DFT results

| Compound | Space group | Theory | Result |
|---|---|---|---|
| VCrRuGa | F-43m | DFT-r2SCAN | d(log moment)/d(log volume) 1.59; incompressibility K 187 GPa |
| TcCuCa2O6 | No. 14 | r²SCAN+U | abs(C_Q) for Cu 76.2 MHz; highest ν_NQR(Cu) 43.2 MHz; Tc-site V_zz 2.64 ×10²¹ V/m²; EFG asymmetry parameter η at the Tc site 0.99; abs(C_Q) for Tc 8.24 MHz; highest ν_NQR(Tc) 1.26 MHz |
| Cs2RbO | C2/m | r²SCAN+rVV10 | abs(C_Q) for Rb 30.3 MHz; highest ν_NQR(Rb) 15.3 MHz; O-site V_zz -0.90 ×10²¹ V/m²; EFG asymmetry parameter η at the O site 0.70; abs(C_Q) for O 0.554 MHz; highest ν_NQR(O) 0.154 MHz |
| C36H42O2 | P-1 | r²SCAN+rVV10 | electron effective mass for density of states calculations 4.6 m_0; effective density of states in the conduction band at 300 K 2.4e+20 per cm³; energy separation between the two lowest conduction bands 0.44 eV; m_h* 19 m_0; m*_DOS,h 9.5 m_0; effective density of states for holes at T = 300 K 7.3e+20 per cm³ |
| GaRhMg2Sr | No. 123 | DFT-r2SCAN | atomic volume 24 A^3/atom |
| Al7Cu5Y | No. 44 | DFT-r2SCAN | closest Cu–Al contact distance 2.50 Å; nearest-neighbour spacing d(Cu–Cu) 2.52 Å; nearest-neighbour spacing d(Al–Al) 2.63 Å; closest Y–Al contact distance 2.98 Å |
| La6Si2AsI3 | No. 12 | r²SCAN+rVV10 | ρλ along the worst axis 72.3 ×10⁻¹⁶ Ω m² |
| Cs2VOF4·H2O | No. 15 | r²SCAN+U | V-site V_zz 5.32 ×10²¹ V/m²; EFG asymmetry parameter η at the V site 0.50; abs(C_Q) for V 6.69 MHz; highest ν_NQR(V) 1.39 MHz; H-site V_zz 3.45 ×10²¹ V/m²; EFG asymmetry parameter η at the H site 0.14 |
| HgCo2Gd2 | No. 65 | DFT-r2SCAN | DOS(E_F) (with SOC) 0.67 per eV per atom |
| AuSc5 | No. 12 | DFT-r2SCAN | Sc 3d PDOS per atom integrated over occupied states 1.9; DOS-weighted average of E − E_F over occupied Sc 3d states -1.00 eV; Au 5d PDOS per atom integrated over occupied states 9.5; DOS-weighted average of E − E_F over occupied Au 5d states -5.33 eV |
| Cu2IrSr | No. 166 | DFT-r2SCAN | shear elastic modulus 31.4 GPa; elastic modulus 83.6 GPa; Poisson's coefficient ν 0.33; calculated density 8.46 g/cc; incompressibility K 76.0 GPa; universal anisotropy index A^U 5.6 |
| C16H13Br4N | P-1 | r²SCAN+rVV10 | E_form 0.0 eV/atom |
| PtOF2 | No. 29 | r²SCAN+rVV10 | m_e* 2.20 m_0 |
| Mg(ClO3)2·2H2O | No. 14 | r²SCAN+rVV10 | average volume of magnesium atoms by Bader partitioning 4.6 Å^3; average volume of hydrogen atoms by Bader partitioning 1.9 Å^3; average volume of chlorine atoms by Bader partitioning 10.9 Å^3; average volume of oxygen atoms by Bader partitioning 15.8 Å^3 |
| Sc2K3SbTe6 | No. 12 | r²SCAN+rVV10 | formation energy relative to the convex hull 1 meV atom⁻¹; energy of cohesion 3.61 eV/atom; calculated density 4.59 g/cc; DFT+SOC formation energy -1.185 eV/atom |
| Al3AuPd5 | No. 193 | DFT-r2SCAN | reflectance (λ = 450 nm) 43 %; reflectance (λ = 550 nm) 58 %; reflectance (λ = 633 nm) 66 %; reflectance (λ = 650 nm) 68 % |
| Al3ZnPd2Hf3 | No. 189 | DFT-r2SCAN | average volume of hafnium atoms by Bader partitioning 14.8 Å^3; average volume of palladium atoms by Bader partitioning 26.2 Å^3; average volume of zinc atoms by Bader partitioning 24.1 Å^3; average volume of aluminum atoms by Bader partitioning 11.5 Å^3 |
| Cu2PdMn | No. 123 | DFT-r2SCAN | Mn-site V_zz 2.40 ×10²¹ V/m²; EFG asymmetry parameter η at the Mn site 0.00; abs(C_Q) for Mn 19.1 MHz; highest ν_NQR(Mn) 5.74 MHz; Pd-site V_zz -1.53 ×10²¹ V/m²; EFG asymmetry parameter η at the Pd site 0.00 |
| In3PS3 | No. 31 | r²SCAN+rVV10 shifted to the HSE06 gap | computed onset energy in excess of the band gap E_g 0.38 eV; optical absorption edge at 10 μm⁻¹ (direct transitions only) 3.35 eV; coefficient of direct absorption for 589 nm light 0.84 per μm; ideal solar cell efficiency η (thickness L = 0.5 μm, direct absorption) 17.8 % |
| CrBa2Se4 | No. 62 | r²SCAN+rVV10 | μ_0M 0.11 T |
| Zr3PdPt2Ga2Al | Amm2 | DFT-r2SCAN | average imaginary part of the interband relative permittivity (800–2500 nm) 24 |
| SrPd2Ge | P63/mmc | DFT-r2SCAN | ε″ (interband, 3 eV) 4.4; ε″ (interband, 5 eV) 5.6 |
| RhScCa | No. 129 | DFT-r2SCAN | Ca-site V_zz 0.07 ×10²¹ V/m²; EFG asymmetry parameter η at the Ca site 0.00; abs(C_Q) for Ca 0.073 MHz; highest ν_NQR(Ca) 0.016 MHz; Sc-site V_zz 0.78 ×10²¹ V/m²; EFG asymmetry parameter η at the Sc site 0.00 |
| IrCoCrW | No. 47 | DFT-r2SCAN | density of states at the Fermi level 0.76 per eV per atom |
| ZnCu4Ir | No. 65 | DFT-r2SCAN | elastic constant C11 230 GPa; elastic constant C12 163 GPa; elastic constant C13 161 GPa; elastic constant C22 213 GPa; elastic constant C23 167 GPa; elastic constant C33 226 GPa |
| InMgCa6 | No. 139 | DFT-r2SCAN | Ca 3d projected DOS at the Fermi level (states/eV per Ca atom) 0.62; In 5s projected DOS at the Fermi level (states/eV per In atom) 0.023; In 5p projected DOS at the Fermi level (states/eV per In atom) 0.76 |
| Ti8U3CaO24 | No. 2 | r²SCAN+U | atomic volume 12 A^3/atom |
| RhGaCuS4 | No. 91 | DFT-r2SCAN | atomic volume 17 A^3/atom |
| Mg3Au2In3 | P-62m | DFT-r2SCAN | ⟨q_Bader⟩(Mg) 1.59 e; ⟨q_Bader⟩(Au) -1.83 e; ⟨q_Bader⟩(In) -0.37 e |
| AlRuMnSc | No. 216 | DFT-r2SCAN | E_form -0.5 eV/atom |
| Al5CuPtBa | No. 44 | DFT-r2SCAN | Ba-site V_zz 11.0 ×10²¹ V/m²; EFG asymmetry parameter η at the Ba site 0.25; abs(C_Q) for Ba 62.7 MHz; highest ν_NQR(Ba) 31.7 MHz |
| Pt8Mn2Ta | No. 12 | DFT-r2SCAN | DOS(E_F) (with SOC) 0.67 per eV per atom; spin-orbit-corrected cohesive energy E_coh 5.57 eV/atom |